First-principles data

* In-Ga-Zn oxide (amorphous, 1:2:1 metal atomic ratio), O atom (neighbours Ga at 1.79 Å (which has 4 O), In at 2.03 Å (4 O), Zn at 2.12 Å (4 O); 2.84 Å from the defect) at interstitial H (charge -1; as H on metal; nearest metals Ga at 1.7 Å, In at 2.1 Å, Zn at 3.5 Å, Ga at 3.6 Å and Ga at 3.8 Å): r2SCAN ΔSCF (remark: not checked against measurements; a learned potential made the glass; usually not the lowest form at this charge; includes a lasting rearrangement of the glass; without the cell's charged background, about 0.2 eV higher per unit of positive charge) oxygen 1s core-level binding energy minus its mean value in the film without defects -0.42 eV
* a-HfO2/a-Al2O3 stack, O atom (bonded to 3 Al at 1.75 to 1.93 Å; 1.2 Å from the defect's centre; 3.1 Å into the amorphous Al2O3 from the interface) at an O vacancy (charge +2; 3.1 Å into the amorphous Al2O3 from the interface) in a stack: r2SCAN ΔSCF on HSE06 geometries (remark: atoms' shifts narrowly missed their lab check; one small model of the interface; atoms move off their sites; the defect has rebonded away from its first site) O 1s chemical shift relative to the same atom in the absence of the defect 1.34 eV
* amorphous In-Ga oxide (In:Ga = 2:1), O atom (neighbours Ga at 1.99 Å (which has 4 O), In at 2.16 Å (5 O), In at 2.20 Å (5 O), In at 2.28 Å (4 O); 3.99 Å from the defect) at an O vacancy (charge 0; the missing O was bonded to 3 In; nearest metals In at 1.7 Å, In at 2.0 Å, In at 2.2 Å, In at 3.2 Å and In at 3.3 Å): HSE06 ΔSCF on r2SCAN geometries (remark: not checked against measurements; a learned potential made the glass) oxygen 1s core-level binding energy minus its mean value in the film without defects 0.54 eV
* a-SiO2/a-InGaZnO4 stack, O atom (bonded to 2 O at 1.40 to 1.41 Å with an angle of 107°; bonded to the added O; 6.2 Å into the amorphous InGaZnO4 from the other interface) at interstitial O (charge +2; 6.2 Å into the amorphous InGaZnO4 from the interface) in a stack: PBEsol ΔSCF on HSE06 geometries (remark: atoms' shifts narrowly missed their lab check; one small model of the interface; includes a wider rearrangement of the stack; an unsure alignment; atoms move off their sites) O 1s chemical shift relative to the same atom in the absence of the defect 5.17 eV, O 1s core-level shift in the initial-state approximation, with respect to the same atom in the absence of the defect 4.64 eV, final-state term of ΔEB(O 1s) relative to the same atom in the defect-free model 0.53 eV
* α-cristobalite SiO2(101) with 4.9 single silanols per nm², O atom (in C3H9O4Si; bonded to 2 O) of the adsorbed product of the step O-SiHMe(OEt)* + O3 → O-SiMe(OEt)(OOOH)* (earlier: SiHMe(OEt)2 binds at O-H and loses OEt as EtOH), coverage 0.61 per nm²: r2SCAN ΔSCF on r2SCAN+rVV10 geometries (remark: not checked against measurements; the product may have lower forms; less sure, as electrons probably drifted into a level that the hole pulls down) ΔBE O 1s (ref. O bonded to 2 O in gas-phase O3) -6.20 eV, O 1s final-state (relaxation) shift relative to O bonded to 2 O in gas-phase O3 -2.02 eV
* hexagonal La2O3 (P-3m1), Al on La's site next to a vacancy of O, charge 0, on the O site with 4 La at 2.37 to 2.45 Å, atom: O with 5 La at 2.38 to 2.87 Å, 3.4 Å from the defect: PBEsol ΔSCF on r2SCAN geometries (remark: such values missed their lab check) O 1s BE shift referenced to the same crystallographic site in the pristine host -0.27 eV, O 1s core-level binding energy shift relative to the average over O sites in the perfect crystal -0.53 eV
* Si(111), with one Cl on each top Si atom, O atom (in O2Ru; bonded to Ru) of reacted RuO4 (split into ClO2Ru (with Cl from the slab, on Si) and 2 × O (on Si)), coverage 0.87 per nm²: HSE06 ΔSCF on r2SCAN+rVV10 geometries (remark: not checked against measurements; other products may be lower; less sure, as electrons probably drifted into a level that the hole pulls down) O 1s binding energy shift relative to O bonded to Ru in gas-phase RuO4 -2.22 eV
* pristine ruthenium (0001) substrate, O atom (bonded to C, and to Ru of the surface; one of 4 alike) of intact adsorbed dicobalt hexacarbonyl tert-butylacetylene, coverage 0.63 per nm²: PBEsol ΔSCF on r2SCAN+rVV10 geometries (remark: not checked against measurements; partly dissociated, with a bond stretched by over 18%) ΔEB(O 1s) + Φ(adsorbate-free surface), relative to gaseous Co2(CO)6(HC≡CtBu), O bonded to C -3.47 eV
* β-Ga2O3 (C2/m, monoclinic), In_{Ga}–Li_{Ga}, charge -2, on the Ga site with 6 O at 1.94 to 2.07 Å, atom: O with 2 Ga at 1.81 to 1.97 Å, 1 Li at 2.10 Å and 1 In at 2.13 Å, 2.1 Å from the defect: PBEsol ΔSCF on r2SCAN geometries (remark: such values missed their lab check) O 1s BE shift referenced to the same crystallographic site in the pristine host -1.33 eV, O 1s core-level binding energy shift relative to the average over O sites in the perfect crystal -1.22 eV
* baddeleyite-type HfO2, Lu_{Hf}–Vac_{O}, charge +1, on the O site with 3 Hf at 2.04 to 2.14 Å, atom: O with 2 Hf at 1.99 to 2.10 Å and 1 Lu at 2.21 Å, 2.2 Å from the defect: PBEsol ΔSCF on r2SCAN geometries (remark: such values missed their lab check) O 1s BE shift referenced to the same crystallographic site in the pristine host 0.21 eV, O 1s core-level binding energy shift relative to the average over O sites in the perfect crystal -0.03 eV
* amorphous In-Ga-Zn oxide (In:Ga:Zn = 2:1:1), O atom (neighbours In at 2.05 Å (which has 5 O), In at 2.09 Å (6 O), In at 2.19 Å (6 O); 2.94 Å from the defect) at an O vacancy (charge 0; the missing O was bonded to 1 In, 2 Ga and 1 Zn; nearest metals Ga at 1.6 Å, Ga at 1.6 Å, In at 2.2 Å, Zn at 2.4 Å and In at 3.7 Å): r2SCAN ΔSCF (remark: not checked against measurements; a learned potential made the glass) oxygen 1s core-level binding energy minus its mean value in the film without defects -0.11 eV
* In-Ga-Zn oxide (amorphous, 3:2:1 metal atomic ratio), O atom (neighbours Ga at 1.85 Å (which has 5 O), In at 2.09 Å (5 O), In at 2.12 Å (4 O); 2.53 Å from the defect) at an O vacancy holding one H (charge +1; as H on metal; the missing O was bonded to 2 In, 1 Ga and 1 Zn; nearest metals In at 2.0 Å, In at 2.1 Å, Ga at 2.7 Å, Zn at 2.9 Å and Zn at 3.0 Å): HSE06 ΔSCF on r2SCAN geometries (remark: not checked against measurements; a learned potential made the glass; without the cell's charged background, about 0.2 eV higher per unit of positive charge) oxygen 1s core-level binding energy minus its mean value in the film without defects -0.23 eV
* non-crystalline In-Ga oxide of metal composition In:Ga = 3:1, O atom (neighbours Ga at 1.97 Å (which has 6 O), In at 2.10 Å (5 O), In at 2.19 Å (6 O), In at 2.29 Å (6 O)), defect-free, quenched sample 7: HSE06 ΔSCF on r2SCAN geometries (remark: not checked against measurements; a learned potential made the glass) oxygen 1s core-level binding energy minus its mean value in the film without defects 0.23 eV
* amorphous Al2O3 on amorphous In3GaZn2O8, O atom (bonded to 1 Al at 1.86 Å and 2 In at 2.02 to 2.15 Å; 4.6 Å from the defect's centre; 0.6 Å into the amorphous In3GaZn2O8 from the interface) at an O vacancy (charge 0; 1.2 Å into the amorphous Al2O3 from the interface) in a stack: r2SCAN ΔSCF on HSE06 geometries (remark: atoms' shifts narrowly missed their lab check; one small model of the interface) core-level shift (CLS) of O 1s from its mean binding energy inside the pristine (defect-free) amorphous In3GaZn2O8 -0.39 eV
* In-Ga-Zn oxide (amorphous, 3:1:2 metal atomic ratio), O atom (of a hydroxyl; neighbours Zn at 2.11 Å (which has 4 O), In at 2.17 Å (5 O), In at 2.34 Å (6 O); H at 0.980 Å; 0.98 Å from the defect) at interstitial H (charge +1; as a hydroxyl; nearest metals Zn at 2.4 Å, In at 2.5 Å, Zn at 2.7 Å, In at 2.8 Å and Ga at 2.8 Å): HSE06 ΔSCF on r2SCAN geometries (remark: a learned potential made the glass; without the cell's charged background, about 0.2 eV higher per unit of positive charge) oxygen 1s core-level binding energy minus its mean value in the film without defects 2.05 eV
* SiO2/4H-SiC structure with polar interfaces, O atom (bonded to 3 Si at 1.82 to 1.90 Å; 2.6 Å from the defect's centre; 0.4 Å into the 4H-SiC from the interface at the C face (000-1) of 4H-SiC) at a Si vacancy (charge +2; 1.4 Å into the 4H-SiC from the interface at the C face (000-1) of 4H-SiC) in a stack: PBEsol ΔSCF on HSE06 geometries (remark: atoms' shifts narrowly missed their lab check; one small model of the interface; atoms move off their sites) O 1s chemical shift relative to the same atom in the absence of the defect 2.14 eV, O 1s core-level shift in the initial-state approximation, with respect to the same atom in the absence of the defect 2.60 eV, final-state term of ΔEB(O 1s) relative to the same atom in the defect-free model -0.46 eV
* In-Ga-Zn oxide (amorphous, 1:4:1 metal atomic ratio), O atom (neighbours Ga at 1.86 Å (which has 4 O), Ga at 1.94 Å (5 O), Zn at 2.05 Å (4 O), Zn at 2.17 Å (4 O); 2.48 Å from the defect) at an O vacancy holding one H (charge -1; as H on metal; the missing O was bonded to 3 Ga and 1 Zn; nearest metals Ga at 1.5 Å, Ga at 1.8 Å, Zn at 2.2 Å, Ga at 2.4 Å and Zn at 3.4 Å): HSE06 ΔSCF on r2SCAN geometries (remark: not checked against measurements; a learned potential made the glass; it may ionize in a larger cell; metals trap two of the electrons, and in HSE06 such forms are almost never as stable as charge +1; without the cell's charged background, about 0.2 eV higher per unit of positive charge) oxygen 1s core-level binding energy minus its mean value in the film without defects -0.16 eV
* non-crystalline In-Zn oxide of metal composition In:Zn = 1:1, O atom (neighbours In at 2.07 Å (which has 5 O), In at 2.21 Å (6 O), In at 2.26 Å (6 O), In at 2.51 Å (5 O); 2.67 Å from the defect) at an O vacancy (charge 0; the missing O was bonded to 4 In; nearest metals In at 1.4 Å, In at 2.0 Å, In at 2.4 Å, In at 2.5 Å and Zn at 3.3 Å): r2SCAN ΔSCF (remark: not checked against measurements; a learned potential made the glass) oxygen 1s core-level binding energy minus its mean value in the film without defects -0.24 eV
* TiN(111)/orthorhombic Hf0.5Zr0.5O2/TiN(111) stack with 5.6 additional O atoms per nm², O atom (bonded to 2 Hf at 2.10 to 2.29 Å and 3 Ti at 2.14 to 2.40 Å; 3.3 Å from the defect's centre; 1.5 Å outside the electrode's outer plane that the polarization points towards) at F on O's site (3.8 Å into the orthorhombic Hf0.5Zr0.5O2 from the electrode's outer plane that the polarization points towards) in a stack: r2SCAN ΔSCF (remark: atoms' shifts narrowly missed their lab check; one small model of the interface; the oxide has a head-to-head domain wall; the shift's zero is unsure by a few tenths of an eV) oxygen 1s binding-energy shift relative to the mean line of defect-free orthorhombic Hf0.5Zr0.5O2 atoms 3 to 5.5 Å from the metal 0.22 eV
* SiO2 layer on the (1-100) surface of GaN, O atom (bonded to 1 Si at 1.60 Å and 1 Ga at 1.84 Å with an angle of 124°; 3.5 Å from the defect's centre; 0.7 Å into the amorphous SiO2 from the interface) at an N vacancy with added 2 H (charge 0; spin moment 1 μB; 0.3 Å into the amorphous SiO2 from the interface) in a stack: PBEsol ΔSCF on HSE06 geometries (remark: atoms' shifts narrowly missed their lab check; one small model of the interface; the mean of any spin-split line; atoms move off their sites; a lower structure may be missing) O 1s chemical shift relative to the same atom in the absence of the defect -0.03 eV
* non-crystalline Ga-Zn oxide of metal composition Ga:Zn = 5:1, O atom (neighbours Ga at 1.93 Å (which has 5 O), Ga at 1.94 Å (4 O), Ga at 1.97 Å (3 O), Zn at 2.25 Å (6 O); 2.79 Å from the defect) at an O vacancy holding one H (charge -1; as H on metal; the missing O was bonded to 3 Ga; nearest metals Ga at 1.6 Å, Ga at 1.7 Å, Ga at 2.1 Å, Ga at 3.2 Å and Ga at 3.6 Å): r2SCAN ΔSCF (remark: not checked against measurements; a learned potential made the glass; metals trap two of the electrons; without the cell's charged background, about 0.2 eV higher per unit of positive charge) oxygen 1s core-level binding energy minus its mean value in the film without defects 0.22 eV
* Si4O5N2 on (001) silicon, O atom (bonded to 2 Si at 1.65 to 1.67 Å with an angle of 170°; 1.4 Å from the defect's centre; 2.5 Å into the amorphous Si4O5N2 from the interface) at an O vacancy with added F (charge 0; spin moment 1 μB; 2.1 Å into the amorphous Si4O5N2 from the interface) in a stack: PBEsol ΔSCF on HSE06 geometries (remark: atoms' shifts narrowly missed their lab check; one small model of the interface; the mean of any spin-split line) core-level shift (CLS) of O 1s from its mean binding energy inside the pristine (defect-free) amorphous Si4O5N2 0.26 eV
* clean surface of Al2O3 in the amorphous phase, O atom (in C2H3O2; bonded to C; accepting an H bond from O) of reacted acetic acid (split into C2H3O2 (on Al) and H (on O)), coverage 0.90 per nm²: HSE06 ΔSCF on r2SCAN+rVV10 geometries (remark: not checked against measurements; one small patch, and a learned potential made the glass; other products may be lower) O 1s binding energy shift relative to O bonded to C in gas-phase AcOH -0.62 eV
* amorphous Ga-Zn oxide (Ga:Zn = 1:2), O atom (of those within 4 Å) whose 1s level changes most at interstitial H (charge -1): LAK ΔSCF on r2SCAN geometries (remark: not checked against measurements; a learned potential made the glass; without the cell's charged background, about 0.2 eV higher per unit of positive charge; some sites include a lasting rearrangement of the glass; most sites probably have a lower form) ΔEB(O 1s) relative to the O average in the defect-free film (mean of 29 sites) -0.29 eV, XPS binding-energy shift of O 1s from the oxygen average in the defect-free film (lowest value among 29 sites) -1.31 eV, shift in O 1s core-electron binding energy (ΔCEBE) from the O average of the film without defects, maximum of 29 sites 0.60 eV, ΔBE(O 1s) vs. the defect-free film's O mean, avg. of the 6 sites bonded to 2 Ga + 1 Zn -0.20 eV, ΔBE(O 1s) vs. the defect-free film's O mean, avg. of the 8 sites bonded to 1 Ga + 2 Zn -0.38 eV, ΔBE(O 1s) vs. the defect-free film's O mean, avg. of the 6 sites bonded to 1 Ga + 3 Zn -0.10 eV
* hexagonal BN, O_{N}–O_{N}, at the measured lattice, charge 0, atom: O with 2 B at 1.36 to 1.40 Å, part of the defect: HSE06 ΔSCF on r2SCAN geometries (remark: such values missed their lab check) O 1s core-level binding energy shift relative to substitutional O on the N site in charge state +1 -4.27 eV
* TiN(001)/a-Al2O3/TiN(001) stack with 5.2 extra O atoms per nm², O atom (bonded to 1 Si at 1.71 Å and 2 Al at 2.00 Å; bonded to the added Si; 3.8 Å into the amorphous Al2O3 from the electrode's outer plane) at Si on Al's site (2.2 Å into the amorphous Al2O3 from the electrode's outer plane) in a stack: LAK ΔSCF on r2SCAN geometries (remark: atoms' shifts narrowly missed their lab check; one small model of the interface; the stack has a lower, rebuilt form; the shift's zero is unsure by a few tenths of an eV) ΔBE(O 1s) vs. the defect-free a-Al2O3 average at 3–5.5 Å from the metal -0.04 eV
* amorphous In-Ga-Zn oxide (In:Ga:Zn = 5:1:6), O atom (neighbours In at 2.03 Å (which has 5 O), In at 2.05 Å (5 O), In at 2.08 Å (5 O); 3.04 Å from the defect) at interstitial H (charge -1; as H on metal; nearest metals Zn at 1.7 Å, Zn at 1.9 Å, In at 2.3 Å, Zn at 2.5 Å and Zn at 3.1 Å): LAK ΔSCF on r2SCAN geometries (remark: not checked against measurements; a learned potential made the glass; usually not the lowest form at this charge; includes a lasting rearrangement of the glass; without the cell's charged background, about 0.2 eV higher per unit of positive charge) oxygen 1s core-level binding energy minus its mean value in the film without defects -0.08 eV
* In-Ga-Zn oxide (amorphous, 2:3:1 metal atomic ratio), O atom (neighbours Ga at 1.85 Å (which has 5 O), In at 2.09 Å (4 O), In at 2.12 Å (6 O); 3.87 Å from the defect) at interstitial H (charge -1; as H on metal; nearest metals Ga at 1.6 Å, In at 2.0 Å, Zn at 3.0 Å, Ga at 3.1 Å and In at 3.5 Å): HSE06 ΔSCF on r2SCAN geometries (remark: not checked against measurements; a learned potential made the glass; usually not the lowest form at this charge; includes a lasting rearrangement of the glass; without the cell's charged background, about 0.2 eV higher per unit of positive charge) oxygen 1s core-level binding energy minus its mean value in the film without defects -0.68 eV
* In-Ga-Zn oxide (amorphous, 2:1:3 metal atomic ratio), O atom (neighbours Ga at 1.91 Å (which has 4 O), Zn at 1.96 Å (4 O), Zn at 2.04 Å (4 O), Zn at 2.07 Å (4 O); 2.21 Å from the defect) at an O vacancy (charge +2; the missing O was bonded to 2 Ga and 2 Zn; nearest metals Ga at 2.1 Å, Zn at 2.2 Å, Zn at 2.4 Å, Ga at 2.4 Å and Zn at 3.2 Å): LAK ΔSCF on r2SCAN geometries (remark: not checked against measurements; a learned potential made the glass; without the cell's charged background, about 0.2 eV higher per unit of positive charge) oxygen 1s core-level binding energy minus its mean value in the film without defects 0.42 eV
* hydroxylated SnO2(110) surface of rutile carrying 4.7 terminal plus 4.7 bridging OH per nm², O atom (in CHO2; bonded to C, and to Sn of the surface) of the adsorbed product of the step OH* + HCOOH → O2CH* + H2O, coverage 0.78 per nm²: r2SCAN ΔSCF on r2SCAN+rVV10 geometries (remark: not checked against measurements; the product may have lower forms) O 1s binding energy shift relative to O bonded to C in gas-phase HCOOH -1.44 eV, ΔBE_initial(O 1s) vs. O bonded to C in HCOOH(g) 0.66 eV, final-state effect on the O 1s core-electron binding energy shift from O bonded to C in gaseous HCOOH -2.10 eV
* hydroxylated monoclinic ZrO2(-111) surface (4.5 bridging OH/nm²), O atom (bonded to C; accepting an H bond from O) of intact adsorbed CoCp(CO)2, coverage 0.75 per nm²: HSE06 ΔSCF on r2SCAN+rVV10 geometries (remark: not checked against measurements) core-level O 1s binding-energy shift (relative to O bonded to C in gaseous CoCp(CO)2) -0.44 eV
* amorphous In-Ga oxide (In:Ga = 1:1), O atom (neighbours In at 2.22 Å (which has 5 O), In at 2.24 Å (5 O), Ga at 2.24 Å (5 O), In at 2.30 Å (5 O); 2.42 Å from the defect) at an O vacancy (charge +2; the missing O was bonded to 2 In and 1 Ga; nearest metals In at 1.9 Å, In at 2.3 Å, Ga at 2.6 Å, Ga at 3.1 Å and In at 3.2 Å): r2SCAN ΔSCF (remark: not checked against measurements; a learned potential made the glass; without the cell's charged background, about 0.2 eV higher per unit of positive charge) oxygen 1s core-level binding energy minus its mean value in the film without defects -0.01 eV